First-principles data

- MgHgS2 (R3m): N12 (remark: doubtful) total (electronic + ionic) dielectric constant 11.7
- Ca2ThS4 (Cmmm): r²SCAN total (electronic + ionic) dielectric constant 11.1